compound; space group; method; remark; top optical phonon [cm⁻¹]
bismuth scandium oxide (BiScO3); R3c; PBE; without LO-TO splitting; 630